Calculated properties

With transition-state theory on RPBE//r2SCAN+rVV10, we obtain for the etch step (*Si)(*SiH)2SiH + H2O(g) → (*Si)(*SiH)SiH(OH) + *SiH2 (H2O breaking the Si-Si chain bond) on Si(110), with one H on each top Si atom (1.25 nm² cell) (remark: r2SCAN+rVV10 missed its lab check on barriers) a base-10 logarithm of the reaction rate in s⁻¹ per unoccupied site, starting from the gaseous reactant at 1 Torr and 25 °C of -33.2, a base-10 logarithm of the reaction rate in s⁻¹ per unoccupied site, starting from the gaseous reactant at 1 Torr and 250 °C of -17.9 and a base-10 logarithm of the reaction rate in s⁻¹ per unoccupied site, starting from the gaseous reactant at 1 Torr and 600 °C of -9.7. With transition-state theory on HSE06-D3(BJ)//r2SCAN+rVV10, we obtain for the ligand transfer F* + BBr3 → Br* + BFBr2, which hands Br to a top Zn atom (originally bonded to 4 F and 1 O) on fluorinated wurtzite ZnO(10-10), with 11.9 F per nm² (1.34 nm² cell) (remark: r2SCAN+rVV10 missed its lab check on barriers; a barrierless path may exist; a higher saddle may lie on the way; much of the barrier may be the way back from a partly reacted state; the barrier may be largely the molecule's release from another site; the surface is metastable, as it has a lower form) a log10 of the rate per vacant site in s⁻¹ for barrier crossing from the gas phase, 1 Torr and 350 °C of 4.3, a log10 of the rate constant (s⁻¹) from the adsorbed state at 150 °C of 6.3, a log10 of the rate constant (s⁻¹) from the adsorbed state at 250 °C of 7.8 and a log10 of the rate constant (s⁻¹) from the adsorbed state at 350 °C of 8.8.